DFT results

tetragonal CoIn3 (#136) by DFT-LDA → density of electronic states g(E) within roughly 0.4 eV on either side of the Fermi level 0.410 states/eV per atom
orthorhombic Pb3Cd3STe5 (#47) by DFT (PBE) → a-axis length 4.451 Å, unit-cell parameter b 6.201 Å, c 13.44 Å, ρ 7.290 g/cm3, nearest-neighbor distance averaged over all atoms 3.071 Å
monoclinic NbPtSe2Te2 (#10), using the VPtSe2Te2 cell parameters by PBE+D3(BJ) → nearest-neighbor distance averaged over all atoms 2.603 Å, avg. NN distance at the Nb site (6 neighbors) 2.715 Å
monoclinic ZnSn2GeO4 (#8) by rev-vdW-DF2 → ρ 5.999 g/cm3, nearest-neighbor distance averaged over all atoms 2.020 Å, a-axis length 4.989 Å, unit-cell parameter b 4.518 Å, c 10.98 Å, β (conventional cell) 100.5 °
tetragonal tin(IV) sulfide (#136) by DFT (PBEsol) → ρ 4.352 g/cm3, nearest-neighbor distance averaged over all atoms 2.514 Å, a-axis length 6.080 Å, c 3.774 Å, avg. NN distance at the S site (3 neighbors) 2.555 Å; vs experiment: SnS2 (hexagonal, P-3m1): density 4.5 g/cm³
orthorhombic ordered Ba0.5Sr0.5Ni2O4 (#59) by PBE+U → a-axis length 6.028 Å, unit-cell parameter b 11.85 Å, c 5.024 Å
PbZnTe2 (P63mc) by rVV10 (remark: without LO-TO splitting) → highest phonon wavenumber at q = 0 (without LO–TO splitting) 177 cm^-1
orthorhombic ordered Mg0.5Zn0.5O (#26), +2% [100] uniaxial strain by PET-OMat-S+D3(BJ) (machine-learned potential) → energy difference ΔE with respect to the unstrained lattice 1.652 meV/atom, applied uniaxial stress (σ > 0 for tension) 2.205 GPa
monoclinic Si2GeO6 (#5), +3.6% biaxial strain parallel to (001) by DFT (PBEsol) (remark: doubtful) → hole effective mass mh* harmonically averaged over directions 3.184 m0
trigonal ordered Cd0.5Mg0.5Te (#156), +1.6% biaxial strain parallel to (0001) by HSE06@PBE → calculated smallest direct gap 1.996 eV
HfOs2 Laves phase, +0.75% [11-20] uniaxial strain by DFT (PBE) → atomic volume 16.8 Å³/atom
monoclinic ordered MoReS2.5Se1.5 (#6) by PBE+D3(BJ) → density of electronic states g(E) within roughly 0.4 eV on either side of the Fermi level 0.425 states/eV per atom
anti-Ruddlesden-Popper Sr4P2O, +4.5% biaxial strain parallel to (001) by HSE06@PBE → calculated smallest direct gap 1.870 eV
Ru4RhCo3 (Pmm2) by SevenNet-l3i5 (machine-learned potential) → Voigt–Reuss–Hill shear modulus 73.71 GPa, polycrystalline Young's modulus (Hill) 201.7 GPa
hexagonal La5CrSn3 (#193) by DFT (PBE) → highest spin magnetic moment among all atomic sites 3.780 Bohr magnetons
orthorhombic Hf3VO8 (#25) by WC → total magnetic moment per atom 0.08 μ_B/atom